First-principles data

Formula	Symmetry	Case	Method	Remark	Result
wurtzite GaN	-	Pd_Ga defect, spin magnetic moments of 2 and 3 μB in charge states +1 and 0, respectively	HSE06	such values missed their lab check	relaxation energy (charge +1, from the geometry of charge 0) 0.46 eV; Huang Rhys factor (charge +1, from the geometry of charge 0) 9.3; effective phonon energy (charge +1, along the +1/0 configuration coordinate) 40 meV; relaxation energy (charge 0, from the geometry of charge +1) 0.52 eV; Huang Rhys factor (charge 0, from the geometry of charge +1) 10; effective phonon energy (charge 0, along the +1/0 configuration coordinate) 42 meV
fluorite-type CoSi2	-	Ru_Co defect	r2SCAN	not checked against measurements	isotropic principal value of the elastic dipole (positive if it expands the crystal) 8.8 eV
α-cristobalite SiO2(101) with 4.9 single silanols per nm²	-	etch step (*O)2GeF2 + HCl(g) → (*O)GeClF2 + *OH (HCl breaking the Ge-O back bond; once the site has reacted with 1 HF; Ge in place of the reacting Si atom), 1.63 nm² cell	r²SCAN+rVV10	-	highest occupied level of the slab (before the step, relative to vacuum) -8.33 eV; lowest unoccupied level of the slab (before the step, relative to vacuum) -2.11 eV; change in the cell's outward dipole (with the products adsorbed, from the surface before the step) 0.34 e Å
Si	Fd-3m	slip by 1/2[110] on (001), between atomic planes 1.36 Å apart	LDA on r²SCAN geometries	not checked against measurements	unstable stacking fault energy (relaxed only along the normal) 2508 mJ/m²
amorphous HfO2 with 6.7 OH per 100 Å² of surface	-	(cyclopentadienyl)tris(dimethylamido)hafnium adsorbed on a full inhibitor layer of butanoic acid (bound by nPrCOOH + OH* → C4H7O2* + H2O; 5.0 per nm²), 1.19 nm² supercell, gas pressure 10 Pa	transition-state theory on r²SCAN+rVV10	not checked against measurements; one patch of a glass that a learned potential made; with estimated vibrations	log10 of the equilibrium fractional coverage by the intact molecule, ignoring reactions (250 °C) -8.6
a-InGaZnO4 (cooling rate 3 K/ps)	-	Zn atom (bonded to 4 O at 1.98 to 2.10 Å), melt-quench model no. 4, without defects	HSE06 on r²SCAN geometries	such values missed their lab check; a learned potential made the glass	quadrupole coupling C_Q of ⁶⁷Zn -23.8 MHz
amorphous HfO2 and amorphous SiO2 between TiN(001) electrodes with 1.7 more O per nm²	-	O atom (bonded to 2 Si at 1.60 to 1.63 Å with an angle of 156°; 2.5 Å from the defect's centre; 4.5 Å into the amorphous SiO2 from the electrode's outer plane) at F on O's site (2.1 Å into the amorphous SiO2 from the electrode's outer plane) in a stack	PBEsol ΔSCF on r²SCAN geometries	atoms' shifts narrowly missed their lab check; one small model of the interface; the shift's zero is unsure by a few tenths of an eV; includes this model's interface dipole	core-level O 1s binding-energy shift (relative to the mean line 3 to 5.5 Å from the metal in the amorphous HfO2 without the defect) 1.78 eV; initial-state part of the O 1s shift (relative to the mean line 3 to 5.5 Å from the metal in the amorphous HfO2 without the defect) 0.18 eV; final-state (screening) part of the O 1s shift (relative to the mean line 3 to 5.5 Å from the metal in the amorphous HfO2 without the defect) 1.60 eV
gaseous Sc(Me-amd)3	-	Me-amd: N,N'-dimethylacetamidinato	PBE0-D3(BJ)	-	dipole moment 0.64 D; HOMO energy -5.42 eV; theoretical HOMO-LUMO gap 5.12 eV; zero-point energy 1029.7 kJ/mol; standard entropy at 298 K 741 J/(mol K); harmonic wavenumber of the strongest infrared band 1605 cm-1